First-principles data

rev-vdW-DF2 predicts that a (0 0 1)-oriented surface of tetragonal CsO<sub>2</sub> in No. 139 (slab thickness = 14.3 Å) has a WF of 4.31 eV.
HSE12s predicts that the (100) surface of V4Ru4Ir5 in I4/m (9.7 Å film) has a WF of 4.57 eV.